Calculated properties

1. ordered Sr0.5Ca1.5RhAgN (Fmmm, #69): WC (remark: doubtful: it includes the strain energy of another functional's geometry) formation energy from the elements -0.57 eV/atom
2. MgLa2Cu3Al4 (P-4m2): DFT-PBEsol formation energy from the elements -0.32 eV/atom
3. Ga5N3As2 (R3m, #160): DFT-r2SCAN (remark: doubtful: it includes the strain energy of another functional's geometry) formation energy from the elements -0.23 eV/atom
4. Fe6BP2 (P-62m, #189), spins ferromagnetic: r²SCAN-L (remark: doubtful: it includes the strain energy of another functional's geometry) formation energy from the elements -0.30 eV/atom
5. NbPt (Pm-3m, #221): DFT-r2SCAN formation energy from the elements -0.31 eV/atom
6. Ba2WCuO6 (I4/mmm, #139): BEEF-vdW (remark: doubtful: it includes the strain energy of another functional's geometry) formation energy from the elements -2.31 eV/atom
7. VCo3Se6 (R-3, #148): DFT-r2SCAN formation energy from the elements -0.52 eV/atom
8. ordered Hf2.5Zr0.5Rh2 (P4/mmm, #123): DFT-PBEsol formation energy from the elements -0.70 eV/atom
9. ScNiO3 (R3c, #161): DFT-HSE06 (remark: doubtful: it includes the strain energy of another functional's geometry) formation energy from the elements -2.33 eV/atom
10. PbSi6C3Ge4 (R3m, #160): DFT-r2SCAN formation energy from the elements 0.40 eV/atom
11. Hf2V7C6 (P1): DFT-PBEsol formation energy from the elements -0.57 eV/atom
12. Ca2BiTaO6 (Fm-3m, #225): DFT-r2SCAN formation energy from the elements -2.51 eV/atom